* In$_{3}$Ca electrode on amorphous Al$_{2}$O$_{3}$: r2SCAN (remark: a learned potential made the glass; this method failed a lab check: effective work function on HfO₂) effective work function 3.446 eV
* Co$_{2}$MnGe (111) grown on YCuS$_{2}$ (001): r²SCAN+rVV10 shortest distance across 2.24 Å, interface dipole -1.11 eV